| Formula | Theory | Remark | Schottky barrier Φn [eV] | Schottky barrier Φp [eV] |
|---|---|---|---|---|
| ZrIr3 on ZnO(10-10) | r2SCAN with HSE06 band edges | this method failed its lab check | -0.46 | 2.96 |